First-principles data

| compound | symmetry | system | theory | remark | result |
|---|---|---|---|---|---|
| titanium nickel copper silicide (TiNiCuSi2) | I-4m2, #119 | - | SevenNet-0 (machine-learned potential) | - | lowest zone-center optical phonon frequency (negative if imaginary) 95.49 cm⁻¹ |
| intermetallic V4Ru6ZnIn | I4/mmm, #139 | - | DFT (LDA) | - | average DOS within approximately ±0.4 eV of the Fermi level 0.859 states/eV per atom |
| silver cadmium bismuth oxide (Ag3Cd2BiO6) | C2/m, #12 | under biaxial strain of -3% in the (010) plane | DFT (r2SCAN) | - | average DOS within approximately ±0.4 eV of the Fermi level 0.165 states/eV per atom; elastic strain energy 19.44 meV atom⁻¹; mean in-plane stress (negative in compression) -6.677 GPa |
| CoNiZn2 | P4/mmm | - | PET-OMat-S (machine-learned potential) | - | C44 118.7 GPa; Voigt-Reuss-Hill Poisson ratio ν_VRH 0.320; polycrystalline longitudinal elastic wave velocity vl 5.221 km s⁻¹; polycrystalline shear wave velocity 2.688 km s⁻¹; Debye temperature from elastic constants 392.2 K |
| La2NiO2 | I4/mmm | - | r2SCAN+rVV10 | doubtful: the cell's symmetry or starting geometry may have kept it from a lower structure | magnetic moment per atom 0.21 Bohr magnetons per atom |
| Hg4ZnSSe4 | R3m, #160 | - | Stillinger-Weber (force field) | - | incompressibility 58 GPa |
| indium aluminum arsenide (InAl3As4) | Pmm2, #25 | - | DFT (r2SCAN) | - | unit-cell edge length a 4.084 Å; lattice parameter b 8.181 Å; c 5.778 Å; ρ 4.262 g/cm^3; mean NN distance 2.476 Å |
| BaHfSb2O8 | C2/m, #12 | - | WC | doubtful: it includes the strain energy of another functional's geometry | E_form -2.10 eV/atom |